Computed values

According to DFT-PBEsol, TaNi2P2 in P-3m1 has a lowest zone-center optical phonon frequency (negative if imaginary) of 145.5 cm^-1, a phonon resistivity ρph perpendicular to c at T = 300 K of 24.78 uOhm cm, a phonon-limited resistivity along the c axis at 300 K of 18.36 uOhm cm, an electron-phonon coupling constant λ of 0.454 and a conduction-electron mean free path at 300 K of 4.845 nm. According to DFT-HSE06, Mg2AgGaS4 in I-42m has a calculated bandgap of 3.3 eV. At the PET-OMAD-S (machine-learned potential) level, AlP in P42/mnm (remark: without LO-TO splitting) shows an ω_max(Γ) of 460 cm^-1. At the DFT-HSE06 level, Fe6AlGaSi4 in I4/mmm shows a N(E) within ~0.4 eV of EF of 0.186 states/eV per atom, an arithmetic mean of the Voigt and Reuss shear moduli of 157.0 GPa, a Hill Young's modulus EH of 392.0 GPa, a maximum zone-centre vibrational frequency of the computational cell of 480.1 cm^-1, a Voigt-Reuss-Hill Poisson ratio ν_VRH of 0.248 and a vL (polycrystal) of 8.049 km s⁻¹.